In_Y in YB6 (Pm-3m) (1 of 8 replaced) was studied in GGA-PBEsol, where its electronic density of states near the Fermi level (within about 0.4 eV) equals 0.109 states/eV per atom.

A (100)-oriented surface of Ni5Sn (Cmmm) (film thickness 5.5 Å) was studied in GGA-PBEsol, where its mean nearest-neighbour distance equals 2.435 Å, its film thickness t from the outermost nuclear positions equals 4.100 Å and its shortest nearest-neighbor distance equals 2.355 Å.

A (110)-oriented surface of Hf5ZrCo4 (P4/mmm) (film thickness 8.9 Å) was studied in r²SCAN, where its surface energy per unit area equals 2.04 J/m^2.

Ca3Zn (Pnma) was studied in HSE, where its calculated energy gap equals 0.00 eV.

Within GGA-PBEsol, Pt_Ir in Ta3Ir (Pm-3n) (1 of 8 replaced) (remark: doubtful) is found to have an energy of substitution of 0.06 eV.

A (10-10)-oriented surface of Fe3Al2Si (P6_3/mmc) (film thickness 4.1 Å) was studied in PBEsol+DMFT, where its calculated energy gap equals 0.00 eV.

MgCdZn2O4 (Cmmm) was studied in r²SCAN, where its calculated largest energy gap near the Fermi level equals 1.538 eV and its calculated E_LUMO − E_HOMO equals 1.538 eV.

Neutral V_Sc (next to 4 Ag, 1 Al, 3 In and 6 Sc) in Sc4Ag2InAl (R-3m) (32-atom simulation cell, with respect to the elemental phases) was studied in r2SCAN+SOC (remark: doubtful: it includes the strain energy of another functional's geometry), where its E_form equals 1.95 eV.

Within HSE, Pd3Tl2Se2 (R-3m) is found to have an electronic density of states near the Fermi level (within about 0.4 eV) of 0.411 states/eV per atom.

Within TM, Ti_Nb in Nb2Cr3Fe (R-3m) (1 of 8 replaced) (remark: doubtful: it includes the strain energy of another functional's geometry) is found to have an energy of substitution of -0.21 eV.

Bi_Se (site 3 of 4) in In8Te3Se4S (P3m1) (1 of 12 replaced) was studied in SevenNet-l3i5+D3(BJ) (machine-learned potential), where its energy of substitution equals 1.41 eV.

La substituting for Ba in Ba2Ir3O9 (I23) (1 in 4) was studied in LDA, where its electronic density of states near the Fermi level (within about 0.4 eV) equals 0.586 states/eV per atom.

A (010)-oriented surface of orthorhombic-I ZrO2 (film thickness 15.1 Å) was studied in SevenNet-0 (machine-learned potential), where its surface energy per unit area equals 1.38 J/m^2. In experiments on ZrO2 (amorphous), the mean surface energy is 0.5 J/m² (surface in air, drop solution calorimetry).

C_N (site 6 of 6) in HfTa3N6 (P2_1/m) (1 of 24 replaced) was studied in HSE, where its electronic density of states near the Fermi level (within about 0.4 eV) equals 0.100 states/eV per atom.

Y_La in LaIr2Al3 (P6/mmm) (1 of 6 replaced) was studied in r²SCAN, where its energy of substitution equals -0.39 eV.

Br_O (2-fold site) in benitoite-type BaSi4O9 (1 of 18 replaced) was studied in HSE, where its cell length c equals 9.410 Å, its ⟨d_NN⟩ (dopant site, 2-fold coordination) equals 2.503 Å and its lattice volume change on a per-atom basis equals 5.720 %.